First-principles data

According to r2SCAN+SOC, a Ga_Al center (site 3 of 4) in NbMoCoAl9 [P312] (1-in-27 replacement) has a density of states within about 0.4 eV of the Fermi level of 0.591 states/eV per atom.